First-principles data

We ran r2SCAN+rVV10 on OsK₂Br₆ (C2/m) and found that its average volume of potassium atoms by Bader partitioning is 22.0 Å³, its average volume of osmium atoms by Bader partitioning is 15.4 Å³ and its average volume of bromine atoms by Bader partitioning is 34.5 Å³. When LiH₃Se₂ (C2/m) is calculated with r2SCAN+rVV10, the average volume of lithium atoms by Bader partitioning is 3.9 Å³, the average volume of hydrogen atoms by Bader partitioning is 7.8 Å³ and the average volume of selenium atoms by Bader partitioning is 40.1 Å³. We ran r2SCAN+U on NbNiBiO₅ (P-1) and found that its average volume of bismuth atoms by Bader partitioning is 21.1 Å³, its average volume of nickel atoms by Bader partitioning is 8.9 Å³, its average volume of niobium atoms by Bader partitioning is 11.7 Å³ and its average volume of oxygen atoms by Bader partitioning is 14.7 Å³. We ran DFT-r2SCAN on PtV₆Ge (Pm-3) and found that its average volume of vanadium atoms by Bader partitioning is 11.3 Å³, its average volume of platinum atoms by Bader partitioning is 22.3 Å³ and its average volume of germanium atoms by Bader partitioning is 18.8 Å³. We ran r2SCAN+rVV10 on C14H13BrN2O2S (P-1) and found that its average volume of carbon atoms by Bader partitioning is 10.7 Å³, its average volume of hydrogen atoms by Bader partitioning is 6.3 Å³, its average volume of oxygen atoms by Bader partitioning is 17.5 Å³, its average volume of nitrogen atoms by Bader partitioning is 13.3 Å³, its average volume of sulfur atoms by Bader partitioning is 5.7 Å³ and its average volume of bromine atoms by Bader partitioning is 36.7 Å³. When Mg8RhSn2 (Immm) is calculated with DFT-r2SCAN, the average volume of magnesium atoms by Bader partitioning is 7.9 Å³, the average volume of rhodium atoms by Bader partitioning is 62.2 Å³ and the average volume of tin atoms by Bader partitioning is 54.0 Å³. We ran DFT-r2SCAN on MgPdZnIn (Pmmm) and found that its average volume of magnesium atoms by Bader partitioning is 5.8 Å³, its average volume of palladium atoms by Bader partitioning is 23.4 Å³, its average volume of zinc atoms by Bader partitioning is 18.4 Å³ and its average volume of indium atoms by Bader partitioning is 20.8 Å³. We ran DFT-r2SCAN on Cs₄V₂O₁₉S₄ (P-1) and found that its average volume of cesium atoms by Bader partitioning is 37.1 Å³, its average volume of vanadium atoms by Bader partitioning is 6.8 Å³, its average volume of sulfur atoms by Bader partitioning is 3.7 Å³ and its average volume of oxygen atoms by Bader partitioning is 17.5 Å³. We ran DFT-r2SCAN on Pd₁₂Mn₃V (P4/mmm) and found that its average volume of vanadium atoms by Bader partitioning is 10.0 Å³, its average volume of manganese atoms by Bader partitioning is 10.9 Å³ and its average volume of palladium atoms by Bader partitioning is 16.1 Å³. When Al₄RhMg₂Ge₂ (I4/mmm) is calculated with DFT-r2SCAN, the average volume of magnesium atoms by Bader partitioning is 6.9 Å³, the average volume of rhodium atoms by Bader partitioning is 37.2 Å³, the average volume of aluminum atoms by Bader partitioning is 8.4 Å³ and the average volume of germanium atoms by Bader partitioning is 37.8 Å³. We ran DFT-r2SCAN on AgVO3 (P21/m) and found that its average volume of silver atoms by Bader partitioning is 22.9 Å³, its average volume of vanadium atoms by Bader partitioning is 7.2 Å³ and its average volume of oxygen atoms by Bader partitioning is 15.4 Å³. We ran DFT-r2SCAN on In₃Ag₂Ba₃ (Cmcm) and found that its average volume of barium atoms by Bader partitioning is 31.2 Å³, its average volume of silver atoms by Bader partitioning is 29.9 Å³ and its average volume of indium atoms by Bader partitioning is 36.1 Å³. When GaMg₄Si₃ (Pmm2) is calculated with DFT-r2SCAN, the average volume of magnesium atoms by Bader partitioning is 6.7 Å³, the average volume of gallium atoms by Bader partitioning is 30.0 Å³ and the average volume of silicon atoms by Bader partitioning is 31.4 Å³. When Mg7Zr2 (P-31m) is calculated with DFT-r2SCAN, the average volume of magnesium atoms by Bader partitioning is 15.9 Å³ and the average volume of zirconium atoms by Bader partitioning is 46.9 Å³. When Pt₈IrFe₂ (C2/m) is calculated with DFT-r2SCAN, the average volume of iron atoms by Bader partitioning is 9.5 Å³, the average volume of iridium atoms by Bader partitioning is 15.2 Å³ and the average volume of platinum atoms by Bader partitioning is 16.0 Å³. When C₁₃H₁₁N₃O₃S (C2) is calculated with r2SCAN+rVV10, the average volume of carbon atoms by Bader partitioning is 9.0 Å³, the average volume of hydrogen atoms by Bader partitioning is 6.0 Å³, the average volume of oxygen atoms by Bader partitioning is 15.1 Å³, the average volume of nitrogen atoms by Bader partitioning is 14.0 Å³ and the average volume of sulfur atoms by Bader partitioning is 25.5 Å³. When PbTi2O5 (Pmmn) is calculated with DFT-r2SCAN, the average volume of lead atoms by Bader partitioning is 20.2 Å³, the average volume of titanium atoms by Bader partitioning is 7.8 Å³ and the average volume of oxygen atoms by Bader partitioning is 14.9 Å³. When α-Y₂NCl₃ is calculated with DFT-r2SCAN, the average volume of yttrium atoms by Bader partitioning is 14.3 Å³, the average volume of nitrogen atoms by Bader partitioning is 17.1 Å³ and the average volume of chlorine atoms by Bader partitioning is 28.5 Å³. We ran DFT-r2SCAN on Cm (Fm-3m) and found that its mean Bader volume per curium atom is 31.2 Å³. When Au₄Sr₃Ge₄ (Immm) is calculated with DFT-r2SCAN, the average volume of strontium atoms by Bader partitioning is 19.3 Å³, the average volume of gold atoms by Bader partitioning is 27.5 Å³ and the average volume of germanium atoms by Bader partitioning is 22.8 Å³. We ran DFT-r2SCAN on NbB (Pnma) and found that its average volume of niobium atoms by Bader partitioning is 13.0 Å³ and its average volume of boron atoms by Bader partitioning is 9.9 Å³. When Cs4GeSb2Cl12 (R-3m) is calculated with r2SCAN+rVV10, the average volume of cesium atoms by Bader partitioning is 38.3 Å³, the average volume of germanium atoms by Bader partitioning is 15.1 Å³, the average volume of antimony atoms by Bader partitioning is 18.3 Å³ and the average volume of chlorine atoms by Bader partitioning is 32.4 Å³. When Mn₃Sc₂Si (C2) is calculated with DFT-r2SCAN, the average volume of scandium atoms by Bader partitioning is 11.9 Å³, the average volume of manganese atoms by Bader partitioning is 17.7 Å³ and the average volume of silicon atoms by Bader partitioning is 21.7 Å³. When Li3Tl2RhO6 (C2/m) is calculated with DFT-r2SCAN, the average volume of lithium atoms by Bader partitioning is 3.3 Å³, the average volume of thallium atoms by Bader partitioning is 16.4 Å³, the average volume of rhodium atoms by Bader partitioning is 11.3 Å³ and the average volume of oxygen atoms by Bader partitioning is 13.7 Å³. When Na3MnSc3Se8 (R-3m) is calculated with DFT-r2SCAN, the average volume of sodium atoms by Bader partitioning is 9.5 Å³, the average volume of manganese atoms by Bader partitioning is 10.9 Å³, the average volume of scandium atoms by Bader partitioning is 10.7 Å³ and the average volume of selenium atoms by Bader partitioning is 35.4 Å³. We ran DFT-r2SCAN on Ta₂NaRbO₆ (P4/mmm) and found that its average volume of rubidium atoms by Bader partitioning is 18.7 Å³, its average volume of sodium atoms by Bader partitioning is 8.8 Å³, its average volume of tantalum atoms by Bader partitioning is 9.0 Å³ and its average volume of oxygen atoms by Bader partitioning is 13.6 Å³. When Y₂CaO₂ (I4/mmm) is calculated with r2SCAN+rVV10, the average volume of calcium atoms by Bader partitioning is 29.1 Å³, the average volume of yttrium atoms by Bader partitioning is 35.4 Å³ and the average volume of oxygen atoms by Bader partitioning is 15.1 Å³. We ran DFT-r2SCAN on Cu₄Si (Imma) and found that its average volume of copper atoms by Bader partitioning is 11.2 Å³ and its average volume of silicon atoms by Bader partitioning is 13.6 Å³. We ran DFT-r2SCAN on Rh₃Sb (Pm-3m) and found that its average volume of rhodium atoms by Bader partitioning is 15.1 Å³ and its average volume of antimony atoms by Bader partitioning is 15.3 Å³. We ran DFT-r2SCAN on ScNbMo14 (Cmmm) and found that its average volume of scandium atoms by Bader partitioning is 9.7 Å³, its average volume of niobium atoms by Bader partitioning is 15.0 Å³ and its average volume of molybdenum atoms by Bader partitioning is 16.5 Å³. We ran DFT-r2SCAN on Ni₅Ca₂C₃ (P4/mbm) and found that its average volume of calcium atoms by Bader partitioning is 12.5 Å³, its average volume of nickel atoms by Bader partitioning is 14.5 Å³ and its average volume of carbon atoms by Bader partitioning is 10.5 Å³. We ran DFT-r2SCAN on WMg₂AgO₆ (P2₁/c) and found that its average volume of silver atoms by Bader partitioning is 15.5 Å³, its average volume of magnesium atoms by Bader partitioning is 4.9 Å³, its average volume of tungsten atoms by Bader partitioning is 8.5 Å³ and its average volume of oxygen atoms by Bader partitioning is 13.2 Å³.